DFT results

formula; symmetry; method; minimum optical mode frequency at Γ from a machine-learning force field (MLFF, imaginary modes negative) [cm⁻¹]; highest Γ-point phonon frequency without LO-TO splitting (machine-learning potential) [cm⁻¹]; lowest cell-doubling zone-boundary phonon frequency (MLIP, imaginary modes shown as negative) [cm⁻¹]; MLIP minimum phonon frequency ω_min (negative if imaginary, otherwise 0) [cm⁻¹]; phonon ω_max (MLIP) [cm⁻¹]; mean phonon frequency ⟨ω⟩ (MLIP) [cm⁻¹]
InPd₂Sc; Fm3̄m; a learned potential, harmonic, on a structure that the potential relaxed and DFT didn't; 99; 225; 66; 0; 241; 135